Calculations on the reaction PH3(g) + Cl* → PH2* + HCl(g) (exchange with a surface group; the two bonds swap partners) at a surface Si atom that is rebonded to a step on Cl-covered Si(001)-2×1 with rebonded SB steps (4.73 nm² cell) with HSE06-D3(BJ)//r²SCAN+rVV10 (remark: not checked against measurements) yield a reactant adsorption energy (negative if bound) of -0.38 eV, a ΔE_rxn from the separated reactants to the separated products of 0.37 eV and an E(adsorbed products) − E(separated reactants), before desorption of 0.42 eV.
With r²SCAN+rVV10, we obtain for cubic zinc-blende Al₀.₆₇Sc₀.₃₃N with 2.08% of the cations substituted by Mg and 2.08% by Ti (stress-free, one quasi-random Al30Sc16TiMgN48 cell) (remark: the same calculation in HSE06 missed its lab check) a calculated electronic band gap (counting any defect levels) of 2.96 eV.
Calculations on the reaction C2H5S* → C2H4 + SH* at a full inhibitor layer of ethanethiol (bound by EtSH → C2H5S* + ½ H2; 6.3 per nm²) on clean ruthenium (0001) surface (1.57 nm² cell) with transition-state theory on optB88-vdW//r²SCAN+rVV10 (remark: r2SCAN+rVV10 missed its lab check on layers' densities and losses; a higher saddle may lie on the way; the loss may only thin the layer; the path was followed in a higher electronic state; the saddle covers only part of the step; with estimated vibrations) yield a log10 of the site-normalised net rate (s⁻¹) at 150 °C, parallel reactions not considered of -5.0, a log10 of the site-normalised net rate (s⁻¹) at 250 °C, parallel reactions not considered of -1.5, a log10 of the site-normalised net rate (s⁻¹) at 350 °C, parallel reactions not considered of 0.8 and a log10 of the site-normalised net rate (s⁻¹) at 450 °C, parallel reactions not considered of 2.5.
Calculations on an O atom (bonded to 3 Ga; 3.35 Å from the defect) at an O vacancy holding one H (charge +1; as H on metal; the missing O was bonded to 3 Ga; nearest metals Ga at 1.7 Å, Ga at 1.8 Å, Ga at 2.4 Å, Ga at 3.0 Å and Ga at 3.1 Å) in glassy Ga₂O₃ with LAK on r²SCAN geometries (remark: such values missed their lab check; a learned potential made the glass; includes a lasting rearrangement of the glass) yield a ¹⁷O QCC (C_Q) of 3.82 MHz.